Simulation summary

Eu₂NBr (P3̄m1)
functional: r²SCAN+U
total-energy difference between valence configurations (trivalent minus divalent): 0.87 eV per ion
relative volume decrease for the 2+ → 3+ valence transition: 9.0 %